First-principles data

At the AM05 level, orthorhombic WB (-0.8% [010] uniaxial strain) shows a density of states within about 0.2 eV of the Fermi energy of 0.390 states/eV per atom and a mean Fermi speed of 6.630 10⁵ m/s. At the DFT (PBEsol) level, Mn4Co5 (I4/mmm, no. 139) shows a density of states within about 0.2 eV of the Fermi energy of 1.378 states/eV per atom, a spin polarisation near the Fermi level of 19.93 %, a modulus of rigidity (Hill average) of 95.20 GPa, a modulus of elasticity (Hill average) of 234.5 GPa, an elastic constant C11 of 223.2 GPa and an elastic constant C12 of 112.1 GPa.